Computed values

At the r2SCAN + Boltzmann transport with a constant mean free path level, Sc9Ni5Ge8 in Immm (r2SCAN structure, axes a < b < c) (remark: this method missed its lab check; may not be converged; so anisotropic that a polycrystal's value can lie far from the mean) shows a 295 K Hall concentration (unsigned, from the mean Hall coefficient) of 2.92 ×10²² cm⁻³ and a μH/λ at 295 K (mean free path λ in nm) of 0.819 cm2/V·s. At the r2SCAN + SOC + Boltzmann transport with a constant mean free path level, P4Ru6Sc in #187 (cell and coordinates from the r²SCAN meta-GGA) (remark: the same calculation in r2SCAN missed its lab check; so anisotropic that a polycrystal's value can lie far from the mean) shows a 295 K Hall concentration (unsigned, from the mean Hall coefficient) of 17.4 ×10²² cm⁻³ and a μH/λ at 295 K (mean free path λ in nm) of 0.175 cm2/V·s. At the PBEsol + Boltzmann transport with a constant mean free path level, MoSi2-type PdZr2 in #139 (cell and coordinates from the r²SCAN meta-GGA) (remark: the same calculation in r2SCAN missed its lab check) shows a 295 K Hall concentration (unsigned, from the mean Hall coefficient) of 4.85 ×10²² cm⁻³ and a μH/λ at 295 K (mean free path λ in nm) of 1.01 cm2/V·s. At the PBEsol + Boltzmann transport with a constant mean free path level, B3C2Y2 in #65 (r²SCAN meta-GGA geometry, axes labelled b, c, a from longest to shortest) (remark: the same calculation in r2SCAN missed its lab check) shows a 295 K Hall concentration (unsigned, from the mean Hall coefficient) of 10.4 ×10²² cm⁻³ and a μH/λ at 295 K (mean free path λ in nm) of 0.457 cm2/V·s. According to LAK + Boltzmann transport with a constant mean free path, Ag5O6Pb2 in #162 (cell and coordinates from the r²SCAN meta-GGA) (remark: the same calculation in r2SCAN missed its lab check) has a 295 K Hall concentration (unsigned, from the mean Hall coefficient) of 0.694 ×10²² cm⁻³ and a μH/λ at 295 K (mean free path λ in nm) of 1.80 cm2/V·s. According to r2SCAN + Boltzmann transport with a constant mean free path, YRhSn in P-62m (r2SCAN structure) (remark: this method missed its lab check; so anisotropic that a polycrystal's value can lie far from the mean) has a 295 K Hall concentration (unsigned, from the mean Hall coefficient) of 1.73 ×10²² cm⁻³ and a μH/λ at 295 K (mean free path λ in nm) of 1.78 cm2/V·s. At the r2SCAN + Boltzmann transport with a constant mean free path level, Al12W in #204 (cell and coordinates from the r²SCAN meta-GGA) (remark: this method missed its lab check) shows a 295 K Hall concentration (unsigned, from the mean Hall coefficient) of 1.05 ×10²² cm⁻³ and a μH/λ at 295 K (mean free path λ in nm) of 2.62 cm2/V·s. At the LAK + Boltzmann transport with a constant mean free path level, D024 ZrPt3 in P63/mmc (r2SCAN structure) (remark: the same calculation in r2SCAN missed its lab check; so anisotropic that a polycrystal's value can lie far from the mean) shows a 295 K Hall concentration (unsigned, from the mean Hall coefficient) of 1.37 ×10²² cm⁻³ and a μH/λ at 295 K (mean free path λ in nm) of 0.774 cm2/V·s. According to LAK + Boltzmann transport with a constant mean free path, C15 LaRh2 in Fd-3m (r2SCAN structure) (remark: the same calculation in r2SCAN missed its lab check) has a 295 K Hall concentration (unsigned, from the mean Hall coefficient) of 2.46 ×10²² cm⁻³ and a μH/λ at 295 K (mean free path λ in nm) of 1.44 cm2/V·s. At the PBEsol + Boltzmann transport with a constant mean free path level, SrAg in Pnma (r2SCAN structure, axes b < c < a) (remark: the same calculation in r2SCAN missed its lab check) shows a 295 K Hall concentration (unsigned, from the mean Hall coefficient) of 8.55 ×10²² cm⁻³ and a μH/λ at 295 K (mean free path λ in nm) of 0.336 cm2/V·s. According to HSE06 + Boltzmann transport with a constant mean free path, Re7B3 in P63mc (r2SCAN structure) (remark: the same calculation in r2SCAN missed its lab check) has a 295 K Hall concentration (unsigned, from the mean Hall coefficient) of 7.15 ×10²² cm⁻³ and a μH/λ at 295 K (mean free path λ in nm) of 0.538 cm2/V·s. At the r2SCAN + SOC + Boltzmann transport with a constant mean free path level, Al6Ru in #63 (r2SCAN-optimized geometry with lattice parameters b < a < c) (remark: the same calculation in r2SCAN missed its lab check; so anisotropic that a polycrystal's value can lie far from the mean) shows a 295 K Hall concentration (unsigned, from the mean Hall coefficient) of 2.34 ×10²² cm⁻³ and a μH/λ at 295 K (mean free path λ in nm) of 1.07 cm2/V·s. According to HSE06 + Boltzmann transport with a constant mean free path, Bi2Pd3S2 in #12 (crystal structure from r²SCAN, lattice constants ordered c < b < a) (remark: the same calculation in r2SCAN missed its lab check; so anisotropic that a polycrystal's value can lie far from the mean) has a 295 K Hall concentration (unsigned, from the mean Hall coefficient) of 3.52 ×10²² cm⁻³ and a μH/λ at 295 K (mean free path λ in nm) of 0.721 cm2/V·s. According to PBEsol + Boltzmann transport with a constant mean free path, LiSr2Ge3 in Fddd (r2SCAN structure, axes a < b < c) (remark: the same calculation in r2SCAN missed its lab check; so anisotropic that a polycrystal's value can lie far from the mean) has a 295 K Hall concentration (unsigned, from the mean Hall coefficient) of 0.467 ×10²² cm⁻³ and a μH/λ at 295 K (mean free path λ in nm) of 1.20 cm2/V·s. According to LAK + Boltzmann transport with a constant mean free path, OsPTi in #189 (cell and coordinates from the r²SCAN meta-GGA) (remark: the same calculation in r2SCAN missed its lab check; so anisotropic that a polycrystal's value can lie far from the mean) has a 295 K Hall concentration (unsigned, from the mean Hall coefficient) of 1.43 ×10²² cm⁻³ and a μH/λ at 295 K (mean free path λ in nm) of 2.78 cm2/V·s. At the HSE06 + Boltzmann transport with a constant mean free path level, AgCa2Si3 in #69 (r2SCAN-relaxed structure, a < b < c) (remark: the same calculation in r2SCAN missed its lab check; the mean Hall coefficient's sign depends on the scattering that is assumed; so anisotropic that a polycrystal's value can lie far from the mean) shows a 295 K Hall concentration (unsigned, from the mean Hall coefficient) of 2.12 ×10²² cm⁻³ and a μH/λ at 295 K (mean free path λ in nm) of 0.441 cm2/V·s. At the r2SCAN + SOC + Boltzmann transport with a constant mean free path level, GePdTi in #62 (r2SCAN-optimized geometry with lattice parameters b < a < c) (remark: the same calculation in r2SCAN missed its lab check; its Fermi surface is small, so slight doping could change this greatly) shows a 295 K Hall concentration (unsigned, from the mean Hall coefficient) of 0.142 ×10²² cm⁻³ and a μH/λ at 295 K (mean free path λ in nm) of 2.66 cm2/V·s. At the r2SCAN + Boltzmann transport with a constant mean free path level, L12 PdCu3 in Pm-3m (r2SCAN structure) (remark: this method missed its lab check) shows a 295 K Hall concentration (unsigned, from the mean Hall coefficient) of 14.3 ×10²² cm⁻³ and a μH/λ at 295 K (mean free path λ in nm) of 0.541 cm2/V·s. At the r2SCAN + Boltzmann transport with a constant mean free path level, LaPdSn2 in #63 (r²SCAN meta-GGA geometry, axes labelled b, c, a from longest to shortest) (remark: this method missed its lab check; so anisotropic that a polycrystal's value can lie far from the mean) shows a 295 K Hall concentration (unsigned, from the mean Hall coefficient) of 2.07 ×10²² cm⁻³ and a μH/λ at 295 K (mean free path λ in nm) of 1.57 cm2/V·s. At the r2SCAN + SOC + Boltzmann transport with a constant mean free path level, Ni3Sn-type AlLa3 in #194 (cell and coordinates from the r²SCAN meta-GGA) (remark: the same calculation in r2SCAN missed its lab check) shows a 295 K Hall concentration (unsigned, from the mean Hall coefficient) of 5.63 ×10²² cm⁻³ and a μH/λ at 295 K (mean free path λ in nm) of 0.726 cm2/V·s. According to r2SCAN + SOC + Boltzmann transport with a constant mean free path, monoclinic C5Nb6 in #12 (after r2SCAN structural relaxation, unit cell with c < a < b) (remark: the same calculation in r2SCAN missed its lab check) has a 295 K Hall concentration (unsigned, from the mean Hall coefficient) of 2.21 ×10²² cm⁻³ and a μH/λ at 295 K (mean free path λ in nm) of 1.71 cm2/V·s. According to HSE06 + Boltzmann transport with a constant mean free path, B6C3Nb7 in #65 (r²SCAN meta-GGA geometry, axes labelled b, c, a from longest to shortest) (remark: the same calculation in r2SCAN missed its lab check; so anisotropic that a polycrystal's value can lie far from the mean) has a 295 K Hall concentration (unsigned, from the mean Hall coefficient) of 0.922 ×10²² cm⁻³ and a μH/λ at 295 K (mean free path λ in nm) of 2.63 cm2/V·s. At the HSE06 + Boltzmann transport with a constant mean free path level, IrPSr in #198 (cell and coordinates from the r²SCAN meta-GGA) (remark: the same calculation in r2SCAN missed its lab check) shows a 295 K Hall concentration (unsigned, from the mean Hall coefficient) of 0.633 ×10²² cm⁻³ and a μH/λ at 295 K (mean free path λ in nm) of 2.58 cm2/V·s. At the r2SCAN + Boltzmann transport with a constant mean free path level, La3Ni2B2N3 in I4/mmm (r2SCAN structure) (remark: this method missed its lab check; so anisotropic that a polycrystal's value can lie far from the mean) shows a 295 K Hall concentration (unsigned, from the mean Hall coefficient) of 1.92 ×10²² cm⁻³ and a μH/λ at 295 K (mean free path λ in nm) of 2.20 cm2/V·s. At the PBEsol + Boltzmann transport with a constant mean free path level, Cu2Se2Tl in #139 (cell and coordinates from the r²SCAN meta-GGA) (remark: the same calculation in r2SCAN missed its lab check; so anisotropic that a polycrystal's value can lie far from the mean) shows a 295 K Hall concentration (unsigned, from the mean Hall coefficient) of 2.46 ×10²² cm⁻³ and a μH/λ at 295 K (mean free path λ in nm) of 1.15 cm2/V·s. At the LAK + Boltzmann transport with a constant mean free path level, LuB4 in P4/mbm (r2SCAN structure) (remark: the same calculation in r2SCAN missed its lab check; so anisotropic that a polycrystal's value can lie far from the mean) shows a 295 K Hall concentration (unsigned, from the mean Hall coefficient) of 1.31 ×10²² cm⁻³ and a μH/λ at 295 K (mean free path λ in nm) of 1.67 cm2/V·s. At the LAK + Boltzmann transport with a constant mean free path level, α-WB in I41/amd (r2SCAN structure) (remark: the same calculation in r2SCAN missed its lab check) shows a 295 K Hall concentration (unsigned, from the mean Hall coefficient) of 6.26 ×10²² cm⁻³ and a μH/λ at 295 K (mean free path λ in nm) of 0.956 cm2/V·s. According to r2SCAN + SOC + Boltzmann transport with a constant mean free path, La4RuCd in F-43m (r2SCAN structure) (remark: the same calculation in r2SCAN missed its lab check) has a 295 K Hall concentration (unsigned, from the mean Hall coefficient) of 3.98 ×10²² cm⁻³ and a μH/λ at 295 K (mean free path λ in nm) of 0.379 cm2/V·s. According to PBEsol + Boltzmann transport with a constant mean free path, Au4Ca3 in #148 (cell and coordinates from the r²SCAN meta-GGA) (remark: the same calculation in r2SCAN missed its lab check) has a 295 K Hall concentration (unsigned, from the mean Hall coefficient) of 2.24 ×10²² cm⁻³ and a μH/λ at 295 K (mean free path λ in nm) of 1.25 cm2/V·s. At the r2SCAN + Boltzmann transport with a constant mean free path level, MgPd2 in #62 (r2SCAN-optimized geometry with lattice parameters b < a < c) (remark: this method missed its lab check; so anisotropic that a polycrystal's value can lie far from the mean) shows a 295 K Hall concentration (unsigned, from the mean Hall coefficient) of 1.95 ×10²² cm⁻³ and a μH/λ at 295 K (mean free path λ in nm) of 1.75 cm2/V·s. At the HSE06 + Boltzmann transport with a constant mean free path level, NiAs-type BiNi (cell and coordinates from the r²SCAN meta-GGA) (remark: the same calculation in r2SCAN missed its lab check) shows a 295 K Hall concentration (unsigned, from the mean Hall coefficient) of 5.99 ×10²² cm⁻³ and a μH/λ at 295 K (mean free path λ in nm) of 1.09 cm2/V·s. At the r2SCAN + Boltzmann transport with a constant mean free path level, PPd3 in #62 (after r2SCAN structural relaxation, unit cell with c < a < b) (remark: this method missed its lab check; the bands' parts of the mean Hall coefficient nearly cancel, so unequal scattering could change even its sign) shows a 295 K Hall concentration (unsigned, from the mean Hall coefficient) of 9.39 ×10²² cm⁻³ and a μH/λ at 295 K (mean free path λ in nm) of 0.380 cm2/V·s.